| Formula | Case | Functional | Remark | (0/-1) charge transition level above the VBM of GaAs [eV] |
|---|---|---|---|---|
| O vacancy with extra N near the Ga-terminated GaAs(001)/Al₂O₃ interface | 0.1 Å into the amorphous Al2O3 from interface 1, the upper cation-terminated (001) face of GaAs against Al2O3 | HSE06 hybrid DFT | one site in one model; this method missed its lab check | 0.03 |
| interstitial H atom near the interface of HfO₂ with GaAs(110) | 6.2 Å into the GaAs from interface 2, the lower (110) face of GaAs against HfO2, bonded to 1 As + 1 Ga at charge +1, bonded to 1 Ga at charge -1 | r2SCAN meta-GGA | one site in one model; a metastable level in HSE06; the same calculation in HSE06 missed its lab check | 0.20 |